anisotropic Eliashberg theory in PBEsol, with spin-orbit coupling gives Hf5Zr3Ti intermetallic (P-62m) a superconducting temperature by anisotropic Eliashberg theory, with spin-orbit coupling of 0.8 K.
anisotropic Eliashberg theory in PBEsol, with spin-orbit coupling gives Ac3ThBi4 intermetallic (Pm-3m) a superconducting temperature by anisotropic Eliashberg theory, with spin-orbit coupling of 0.0 K.